First-principles data

- gas-phase homolytic dissociation of MoCl₅(py) into MoCl₄(py) and an Cl atom, py: pyridine: PBE0-D3(BJ)//ωB97X-D3(BJ) (remark: not checked against measurements) energy required to break the bond at T = 0 K 1.85 eV
- gas-phase dissociation La(OH)(OiPr)2 → La(OiPr)2 + OH: ωB97M-V//ωB97X-D3(BJ) (remark: not checked against measurements) energy required to break the bond at T = 0 K 5.20 eV
- gas-phase dissociation SeCl(NHtBu) → Se(NHtBu) + Cl: r2SCAN-D4//ωB97X-D3(BJ) (remark: not checked against measurements) energy required to break the bond at T = 0 K 2.58 eV
- the gas-phase dissociation IrCp(vtms) → IrCp + SiMe3(vinyl), vtms: vinyltrimethylsilane: B2GP-PLYP-D3(BJ)//ωB97X-D3(BJ) (remark: not checked against measurements) energy required to break the bond at T = 0 K 3.75 eV
- gas-phase dissociation MgCp(SiH3) → Mg(SiH3) + Cp: r2SCAN-D4//ωB97X-D3(BJ) (remark: not checked against measurements) energy required to break the bond at T = 0 K 3.50 eV
- gas-phase dissociation Co(CO)2(NO)(py) → Co(CO)2(py) + NO, py: pyridine: B2GP-PLYP-D3(BJ)//ωB97X-D3(BJ) (remark: not checked against measurements; spin-contaminated) energy required to break the bond at T = 0 K 2.10 eV
- vapor-phase Fe(CO)₄(N₂) splitting into neutral Fe(CO)₃(N₂) and CO fragments: ωB97M-V//ωB97X-D3(BJ) (remark: not checked against measurements; the double hybrid and the other functionals disagree) energy required to break the bond at T = 0 K 1.05 eV
- the gas-phase dissociation Y(OH)(OiPr)2 → Y(OiPr)2 + OH: ωB97M-V//ωB97X-D3(BJ) (remark: not checked against measurements) energy required to break the bond at T = 0 K 5.32 eV
- gas-phase dissociation HNsBu2 → CH3CHNHCH(CH3)CH2CH3 + C2H5, parent molecule: di-sec-butylamine: CCSD(T)//ωB97X-D3(BJ) (remark: not checked against measurements) energy required to break the bond at T = 0 K 3.40 eV
- the gas-phase dissociation LaEt3 → LaEt2 + C2H5: r2SCAN-D4//ωB97X-D3(BJ) (remark: not checked against measurements) energy required to break the bond at T = 0 K 2.48 eV
- gas-phase dissociation MgPhCl → MgCl + Ph: ωB97M-V//ωB97X-D3(BJ) (remark: not checked against measurements) energy required to break the bond at T = 0 K 3.17 eV
- gas-phase dissociation IrCp(vtms)(CO) → IrCp(vtms) + CO, vtms: vinyltrimethylsilane: B2GP-PLYP-D3(BJ)//ωB97X-D3(BJ) (remark: not checked against measurements) energy required to break the bond at T = 0 K 2.39 eV
- gas-phase dissociation InMe2(iPr-amd) → InMe(iPr-amd) + CH3, iPr-amd: N,N'-diisopropylacetamidinato: ωB97M-V//ωB97X-D3(BJ) (remark: not checked against measurements) energy required to break the bond at T = 0 K 2.85 eV
- gas-phase dissociation Se(OiPr)2 → Se(OiPr) + OiPr: B2GP-PLYP-D3(BJ)//ωB97X-D3(BJ) (remark: not checked against measurements) energy required to break the bond at T = 0 K 2.49 eV
- gas-phase dissociation CoCp(CO)(CNMe) → CoCp(CNMe) + CO, CNMe: methyl isocyanide: B2GP-PLYP-D3(BJ)//ωB97X-D3(BJ) (remark: not checked against measurements) energy required to break the bond at T = 0 K 2.36 eV
- the gas-phase dissociation TiPh(OMe)3 → TiPh(OMe)2 + OCH3: r2SCAN-D4//ωB97X-D3(BJ) (remark: not checked against measurements) energy required to break the bond at T = 0 K 4.35 eV